Simulation summary

NbWMo2C2Si2 (space group P3m1), 1 + 1 superlattice by r2SCAN+rVV10 => DOS within ~0.4 eV of EF 0.499 states/eV per atom
BiSrBa3Sb (space group Pmmm), 2/2 superlattice by DFT (PBE) => DOS within ~0.4 eV of EF 0.528 states/eV per atom
TiZrSe4 (space group P-3m1), 1/1 superlattice by r2SCAN+rVV10 => DOS within ~0.4 eV of EF 0.193 states/eV per atom
Zr2CN (space group P-6m2) by DFT-LDA => DOS within ~0.4 eV of EF 0.266 states/eV per atom